DFT results

cubic indium(III) oxide, zinc–magnesium complex (Zn_{In}–Mg_{In}), charge 0, on the In site with 6 O at 2.13 to 2.23 Å, atom: O with 1 O at 1.52 Å, 1 Mg at 2.05 Å and 2 In at 2.37 to 2.39 Å, 2.1 Å from the defect
functional: r²SCAN
ground-state q_Bader(O): -0.76 e
defect-induced change in the Bader charge on oxygen: 0.53 e

six-coordinate site of α-AlF3(01-12), ligand transfer F* + BBr3 → Br* + BFBr2, which hands Br to a top Al atom (originally bonded to 6 F), 1.92 nm^2 surface supercell
functional: r2SCAN+rVV10
Bader charge of the reacting Al atom in the activated complex: 2.66 e
Bader charge of the reacting F atom in the activated complex: -0.87 e
Bader charge of the reacting B atom in the activated complex: 2.02 e
Bader charge of the reacting Br atom in the activated complex: -0.76 e